* PdB in Pnma, on the lattice of CoB: DFT-PBE D(E) averaged from about 0.2 eV below to about 0.2 eV above EF 0.225 states/eV per atom
* Ga2AlP3 in P-3m1, on the lattice of In2AlP3: DFT-r2SCAN D(E) averaged from about 0.2 eV below to about 0.2 eV above EF 0.555 states/eV per atom
* IrWO6 in P4/mmm, tetragonal, -2.4% [001] uniaxial strain: DFT-PBE D(E) averaged from about 0.2 eV below to about 0.2 eV above EF 0.368 states/eV per atom
* CuAl in P-6m2, hexagonal: DFT-PBE D(E) averaged from about 0.2 eV below to about 0.2 eV above EF 0.244 states/eV per atom, average vF 8.706 10⁵ m/s
* TaLaCd2N4 in I-4m2, tetragonal, 6 GPa: DFT (LDA) D(E) averaged from about 0.2 eV below to about 0.2 eV above EF 0.076 states/eV per atom
* Sn2CdCaLi4 in R-3m, rhombohedral, at the lattice parameters of Li4CaCdGe2: DFT-PBE D(E) averaged from about 0.2 eV below to about 0.2 eV above EF 0.216 states/eV per atom
* MoN in P63/mmc, hexagonal, under biaxial strain of +1.6% in the (0001) plane: DFT (LDA) D(E) averaged from about 0.2 eV below to about 0.2 eV above EF 0.413 states/eV per atom
* Al5Cu4Au in Cm, monoclinic: rev-vdW-DF2 D(E) averaged from about 0.2 eV below to about 0.2 eV above EF 0.222 states/eV per atom
* CaBaSb4 in Pm, monoclinic: DFT-PBEsol D(E) averaged from about 0.2 eV below to about 0.2 eV above EF 0.275 states/eV per atom
* half-Heusler MnPdSb: DFT-PBEsol D(E) averaged from about 0.2 eV below to about 0.2 eV above EF 0.274 states/eV per atom, average vF 7.928 10⁵ m/s, spin polarization around the Fermi energy 62.36 %, largest local spin magnetic moment μ_spin 3.847 Bohr magnetons, Drude plasma energy ħω_p averaged over directions 5.097 eV, (ρλ)_avg over directions 16.43 10⁻¹⁶ Ω m² [measured: ordered moment = 3.95 μB (half-Heusler, for Mn, spin moment only, XMCD sum rules)]
* Hg2PF in R3m, rhombohedral: DFT-PBE D(E) averaged from about 0.2 eV below to about 0.2 eV above EF 0.215 states/eV per atom
* VSnSeTe3 in P3m1, trigonal: rev-vdW-DF2 D(E) averaged from about 0.2 eV below to about 0.2 eV above EF 0.503 states/eV per atom, spin polarization around the Fermi energy -7.68 %, largest local spin magnetic moment μ_spin 0.993 Bohr magnetons